DFT results

rubidium chlorochromate [P2$_1$/c, monoclinic] by DFT-r2SCAN -> ΔE$_f$ -1.89 eV atom⁻¹
SrMgAg2Ga [Imm2] by DFT-r2SCAN -> absorption cross section per unit volume of a small sphere in water from 400 to 700 nm 28 μm²/μm³, absorption cross section per unit volume of a small sphere in water from 700 to 1350 nm 4.4 μm²/μm³